## triclinic AgNb2F12 (P-1, #2), isolated sheet, 1 ML
vdW-DF2 results
density of states within about 0.2 eV of the Fermi level: 0.375 states/eV per atom

## BaPt4In6 (I-42m), (001) surface, 10.0 Å film
r²SCAN+D3(BJ)-ATM results
remark: doubtful
density of states within about 0.2 eV of the Fermi level: 0.639 states/eV per atom